First-principles data

HfZrO$_{4}$ [Pc, #7], V$_{O}$–V$_{O}$ center, polar orthorhombic phase, Hf and Zr in alternate (001) planes, charge -1, spin 1/2, on the O site with 2 Hf and 2 Zr at a mean 2.19 Å and the O site with 2 Hf and 2 Zr at a mean 2.19 Å, about C1 symmetry, nucleus: O with 2 Zr at 2.02 to 2.19 Å and 1 Hf at 2.09 Å, 3.6 Å from the atom with the most spin
functional: r2SCAN on HSE06 geometries
remark: this charge is never the stable one
¹⁷O quadrupole coupling constant: 1.52 MHz
net unpaired spin inside the atomic Voronoi polyhedron: 0.027 electrons

Au_n cluster (n = 4) adsorbed on a 1T-phase HfS$_{2}$ monolayer, best structure from the search, no reaction with the substrate
functional: DFT (PBEsol)
remark: the same calculation in r2SCAN+rVV10 missed its lab check
per-atom energy with the bulk metal as zero: 1.36 eV
energy released per atom on forming the adsorbed cluster from free gas-phase atoms (positive if exothermic): 2.38 eV
fragmentation energy into adsorbed clusters of 2 and 2 atoms: 1.29 eV

amorphous HfO$_{2}$ with 6.7 OH/nm², H2O adsorbed on a full inhibitor layer of butylamine (bound by BuNH2 + OH* → C4H10N* + H2O; 4.2 per nm²), surface cell area 1.19 nm²
functional: ωB97M-V//r2SCAN+rVV10
remark: r2SCAN+rVV10 missed its lab check on layers' densities and losses; one patch of a glass that a learned potential made
E$_{ads}$ of the molecule (negative = bound): -0.74 eV

β-Si$_{3}$N$_{4}$, Mg$_{Si}$, neutral defect with 2 unpaired electrons, concentration 1 × 10²⁰ cm⁻³, directionally averaged
functional: HSE06 (partly with r2SCAN force constants) + T-matrix and Boltzmann transport
remark: the same calculation in r2SCAN missed its lab check; leaves out scattering by the defect's spin or reorientation; this method makes the pure crystal's conductivity far too high; a defect's relative effect may be much too large; the force constants are rough
drop in κ$_{lat}$ at T = 300 K: 65 %

alpha-quartz SiO2 [P3221], Ge on Si's site next to interstitial F, charge 0, spin 1/2, about C1 symmetry, nucleus: F with 1 Ge at 1.82 Å and 1 O at 2.02 Å, part of the defect, 2.02 Å from the atom with the most spin
functional: hybrid DFT (HSE06)
remark: HSE06, which gave the structure, may spread the hole too far; in a test radical the isotropic part was over 25% off the all-electron value
smallest-magnitude principal value of the ¹⁹F hyperfine tensor: -174 MHz
¹⁹F principal hyperfine coupling constant (intermediate in magnitude): -179 MHz
principal value of A(¹⁹F) with the largest magnitude: 1230 MHz
core contribution to the ¹⁹F Fermi-contact hyperfine coupling: -333 MHz

the aqueous cleavage of the Al-O bond of Al(OH)2(H2O)-OAl(OH)2(H2O) (a cluster model of Al2O3) by OH⁻, 3 further explicit waters, etchant at 1 mol/L, hydrolysis
functional: DLPNO-CCSD(T)/CBS//B3LYP-D4 plus ωB97M-V/SMD solvation
remark: this method missed its lab check; includes the metal's uptake of water; the metal may hold too few waters; forms with a further bridge, which can be much lower, were left out
relative Gibbs energy of the pre-reactive complex (25 °C, separated reactants as zero): -60.5 kJ mol⁻¹
ΔG$_{TS}$ relative to the free reactants for Al–O bond scission at 25 °C: -28.3 kJ mol⁻¹
ΔG(separated reactants → product complex) at 25 °C: -46.3 kJ mol⁻¹

organosilicate glass (SiCOH) with two methyl groups to three Si (modelled as Si27C18O45H54), one CO molecule, at one cell's lowest site, centred 3.08 Å from the nearest atom of the undisturbed glass, closest contact O to H 2.95 Å, at rest
functional: r2SCAN+rVV10
remark: the glass is a bond-switching model
QTAIM charge of the molecule: -0.01 e
internuclear distance of the molecule's bond: 1.136 Å
max. glass-atom displacement: 0.13 Å
glass-network distortion energy ΔE$_{dist}$: 0.01 eV

bare Ru(0001), reaction RuO4 → RuO4* (between the inhibitors) at a full inhibitor layer of butylphosphonic acid (bound by BuPO3H2 → PC4H10O3* + ½ H2; 5.7 per nm²), less one molecule per cell,, 1.57 nm² cell, gas at 10 Pa
functional: transition-state theory on optB88-vdW//r2SCAN+rVV10
remark: not checked against measurements; from a constrained structure, not a true saddle; its electronic state is in doubt; other bonds change too; the adsorbed precursor is ionized, so this holds only at about one per cell; the reference layer relaxed to a lower form; the top may be a constrained point on the way into the layer; with estimated vibrations
lg(r$_{net}$ / s⁻¹) per site, competing pathways excluded, T = 150 °C: 4.3
lg(r$_{net}$ / s⁻¹) per site, competing pathways excluded, T = 250 °C: 4.3
lg(r$_{net}$ / s⁻¹) per site, competing pathways excluded, T = 350 °C: 4.2

gas-phase abstraction Co(tmeda)Cl2 + H → Co(CH3N(CH3)CH2CHN(CH3)CH3)Cl2 + H2, tmeda: tetramethylethylenediamine
functional: ωB97X-D3(BJ)
second-product H–H separation for the newly formed bond: 0.76 Å
order of the new H–H bond in the second reaction product from Mayer analysis: 1.00

amorphous InGaZnO4 (cooled at 270 K/ps), O atom (bonded to 2 In and 1 Ga; 2.52 Å from the defect) at an O vacancy holding one H (charge +1; as H on metal; the missing O was bonded to 2 In and 2 Ga; nearest metals Ga at 1.8 Å, In at 2.1 Å, Ga at 2.3 Å, In at 2.5 Å and In at 3.6 Å)
functional: DFT (r2SCAN)
remark: such values missed their lab check; a learned potential made the glass
¹⁷O quadrupolar coupling constant C_Q: 5.40 MHz
EFG tensor asymmetry: 0.51

H/Si(001)-(2×1), reaction GaCl3(g) + H* → GaCl2* + HCl(g) (exchange with a surface group; the two bonds swap partners) at a surface Ge atom next to Si, 2.36 nm² supercell
functional: RPBE//r2SCAN+rVV10
remark: not checked against measurements
E$_{ads}$ before reaction (negative = bound): 0.08 eV
overall reaction energy, from separated reactants to separated products: 0.26 eV
ΔE$_{rxn}$ from the separated reactants to the adsorbed products, prior to desorption: 0.44 eV
product desorption energy: -0.17 eV

CH$_{3}$N(CH$_{3}$)CH$_{2}$C(CH$_{3}$)O adsorbed on the mixed nickel/silicon-terminated (111) face of NiSi already covered with 10.4 oxygen atoms per square nanometer, supercell area of 1.16 nm²
functional: rev-vdW-DF2
remark: the surface itself rearranges; the layer rearranges into a lower form than its reference; the layer has a lower arrangement that the search missed; the search may have missed a lower arrangement of the layer; may include a further rebuilding of the surface
net adsorbate charge (Bader partitioning of the electron density): -1.30 e
Δφ on adsorption: -1.32 eV
harmonic ν$_{max}$ of the adsorbate: 3102 cm^-1

elementary step TiF* → Ti* + F* on the (100) surface of TiN with mixed N/Ti termination
functional: optB88-vdW//rev-vdW-DF2
remark: the same calculation in rev-vdW-DF2 missed its lab check
transition-state energy relative to the adsorbed reactant: 1.24 eV

solid Al2(C12H18N2O2)(Me)4 (C12H18N2O2 has SMILES CC([O-])=CC(C)=NCCN=C(C)C=C(C)[O-]), molecular crystal, space group P-1, 1 formula unit per primitive cell
functional: rev-vdW-DF2
remark: this method missed its lab check on differences between like compounds
ZPE(gas) − ZPE(crystal): -7.0 kJ mol⁻¹

Ni(CO)* → Ni* + CO* on the Al/Ni-terminated (110) surface of NiAl
functional: harmonic transition-state theory on RPBE//rev-vdW-DF2
log10 of the forward rate coefficient in s⁻¹ at 200 °C: 3.2
log10 of the forward rate coefficient in s⁻¹ at 300 °C: 4.8
log10 of the forward rate coefficient in s⁻¹ at 400 °C: 5.9
log10 of the site-normalized backward rate constant in s⁻¹ at unit coverages, 300 °C: 9.9

aqueous oxidation of the Ge-H bond of GeH(GeH3)2-H (a cluster model of germanium) by H2O2 with H3O⁺, one-step oxidation mechanism, with 3 additional explicit waters, etchant as a preformed complex at 1 M
functional: r2SCAN-D4/SMD//B3LYP-D4
remark: this method missed its lab check; the change with temperature is unreliable; ωB97M-V's barriers for Ge and SiGe are far above those from measured etch rates
base-10 logarithm of the per-bond Eyring rate in s⁻¹ at 80 °C and a pre-associated etchant concentration of 1 mol L⁻¹: 1.0

the gas-phase reaction CHBr3 → CHBr2 + Br
functional: a collision-limit estimate on CCSD(T)//PBE0-D3(BJ)
remark: not checked against measurements
upper-limit estimate of log10(k$_{∞}$ / s⁻¹) at T = 200 °C: -10.0
upper-limit estimate of log10(k$_{∞}$ / s⁻¹) at T = 300 °C: -5.2
upper-limit estimate of log10(k$_{∞}$ / s⁻¹) at T = 400 °C: -1.8

wurtzite-type Al$_{0.75}$Sc$_{0.25}$N with gallium substituted on 16.7% of the cation sites, 0 GPa, Al$_{28}$Sc$_{12}$Ga$_{8}$N$_{48}$ quasirandom supercell, single configuration, one polar domain
functional: DFT (r2SCAN)
remark: the same calculation in r2SCAN+rVV10 missed its lab check
piezoelectric coefficient d$_{33}$: 11.7 pm/V
piezoelectric coefficient d$_{31}$: -4.5 pm/V
piezoelectric coefficient d$_{15}$: -2.6 pm/V
piezoelectric strain coefficient d33,f of a laterally clamped film, along c: 7.43 pm/V

(103) Al$_{3}$Ta surface [I4/mmm, #139], outer planes as cut: Al/Al/Al/Ta at depths of 0.0/0.6/1.1/1.7 Å, axes: 3.8 × 3.8 × 8.6 Å
functional: RPBE//rev-vdW-DF2
remark: not checked against measurements
work function φ: 3.78 eV
observed: Al3Ta (phase not stated): work function = 3 eV (1500 K, approximate)

the gas-phase ligand exchange BCl3 + Al(C2H5)3 → BCl2CH2CH3 + Al(C2H5)2Cl
functional: transition-state theory with Eckart tunneling on ωB97M-V//ωB97X-D3(BJ)
remark: not checked against measurements; overstated, as the saddle lies below the reactants
log10 of the reaction efficiency k/k$_{coll}$ at 100 °C in the high-pressure limit: -5.8
log10 of the reaction efficiency k/k$_{coll}$ at 200 °C in the high-pressure limit: -5.8
log10 of the reaction efficiency k/k$_{coll}$ at 300 °C in the high-pressure limit: -5.8
log10 of the reaction efficiency k/k$_{coll}$ at 400 °C in the high-pressure limit: -5.7

TaSiAs [P4/nmm], r2SCAN structure
functional: DFT (r2SCAN)
average Fermi velocity: 4.82 ×10⁵ m/s

the reactant complex of the gas-phase ligand exchange Si(CH3)3(N(CH3)2) + BH3 → SiH(CH3)2(N(CH3)2) + BH2CH3, singlet
functional: r2SCAN-D4//ωB97X-D3(BJ)
remark: not checked against measurements
enthalpy relative to the separated reactants at 298 K: -145.0 kJ mol⁻¹

Ru at an Ta site in a-Ta$_{50}$N$_{32}$O$_{18}$, arithmetic mean over sites
functional: RPBE on r2SCAN geometries
remark: not checked against measurements; a learned potential made the glass
substitution energy relative to bulk Ru and bulk Ta: 0.96 eV

amorphous indium gallium zinc oxide with an atomic ratio of In:Ga:Zn = 3:1:2, H atom (neighbours Ga at 1.68 Å (which has 4 O), In at 1.90 Å (5 O), Zn at 2.16 Å (4 O); nearest O at 2.41 and 2.44 Å) at interstitial H (charge -1; as H on metal; nearest metals Ga at 1.7 Å, In at 1.9 Å, Zn at 2.2 Å, Ga at 3.0 Å and In at 3.4 Å)
functional: LAK on r2SCAN geometries
remark: such values missed their lab check, which had only other elements; a learned potential made the glass; the structure isn't a minimum in HSE06; usually not the lowest form at this charge
NQCC C_Q for ²H: 0.079 MHz
EFG tensor asymmetry: 0.27

SiMe2Cl2 adsorbed on bare anatase TiO2(101), 0.86 intact molecules per nm²
functional: ωB97M-V//r2SCAN+rVV10
remark: not checked against measurements; at best metastable, as a reacted form is lower in r2SCAN+rVV10
adsorption energy (negative if bound): -0.90 eV

the reaction Al(Me-amd)* → Al* + Me-amd* on Al/Rh-terminated RhAl(110), Me-amd: N,N'-dimethylacetamidinate
functional: harmonic transition-state theory on optB88-vdW//rev-vdW-DF2
remark: the same calculation in rev-vdW-DF2 missed its lab check on barriers; DFT didn't follow the whole path
log10 of the forward rate coefficient in s⁻¹ at 200 °C: -3.1
log10 of the forward rate coefficient in s⁻¹ at 300 °C: -0.7
log10 of the forward rate coefficient in s⁻¹ at 400 °C: 0.9
log10 of the site-normalized backward rate constant in s⁻¹ at unit coverages, 300 °C: 9.7

cleavage of the HfCl–Br bond in gas-phase HfClBr
functional: ωB97M-V//ωB97X-D3(BJ)
remark: not checked against measurements; spin-contaminated
dissociation energy at 0 K: 4.49 eV

the gas-phase reaction OsCp2 + NH3 → OsCp(NH2) + CpH
functional: PBE0-D3(BJ)
remark: not checked against measurements; the saddle lies below the separated products; the barrier from the reactants' complex may be much higher
single-step enthalpy barrier at 298 K from separated reactants: 202.6 kJ mol⁻¹
entropy change from separated reactants to the transition state of one step (298 K, 1 bar): -131 J/(mol K)

amorphous indium-gallium oxide (1:5 In:Ga), O atom (neighbours Ga at 1.86 Å (which has 4 O), Ga at 1.90 Å (4 O), In at 2.10 Å (5 O); 2.21 Å from the defect) at an O vacancy holding one H (charge +1; as H on metal; the missing O was bonded to 3 Ga; nearest metals Ga at 1.9 Å, Ga at 2.1 Å, Ga at 2.3 Å, In at 3.0 Å and Ga at 3.4 Å)
functional: LAK on r2SCAN geometries
remark: such values missed their lab check; a learned potential made the glass
¹⁷O quadrupolar coupling constant C_Q: 5.31 MHz
EFG tensor asymmetry: 0.77

NH$_{3}$* → NH$_{2}$* + H* on Mo(110) precovered with 1.8 CH$_{2}$CHCH$_{2}$/nm², supercell area of 1.12 nm²
functional: RPBE//rev-vdW-DF2
remark: any barrier to entering the layer is left out
E$_{TS}$ relative to the gas-phase reactant: 0.31 eV

wurtzite GaN with Gd on 41.7% of the cation sites, stress-free, one quasi-random Ga28Gd20N48 cell
functional: DFT-LDA
remark: not checked against measurements
unit-cell edge length a: 3.432 Å
c-axis lattice parameter: 5.342 Å

the aqueous conversion of [Cu(C2H7NO)(H2O)2]⁺ (T-shaped, singlet, ligand bound by 1 amine N, protonated at alcohol O) to [Cu(C2H7NO)(H2O)3]⁺ (seesaw, singlet, ligand bound by 1 amine N, protonated at alcohol O), balanced by liquid water; ligand, in any protonation state: ethanolamine
functional: r2SCAN-D4/SMD//B3LYP-D4 with no outer waters
remark: not checked against measurements
standard Gibbs free energy change at 25 °C: 9.4 kJ mol⁻¹